Simulation summary

Calculations on hexagonal Ni₆CSi₂ (P6̄2m) with GGA-PBEsol yield a D_calc of 7.847 g/cm^3, an avg. NN distance rNN of 2.178 Å, an a-axis lattice constant of 6.080 Å, a c-axis lattice parameter of 2.779 Å and an average of the 6 shortest interatomic distances from the C site of 1.996 Å.
Calculations on a sheet of In3GaS4 with GGA-PBE yield a hole effective mass (harmonic mean over directions) of 4.233 m_0.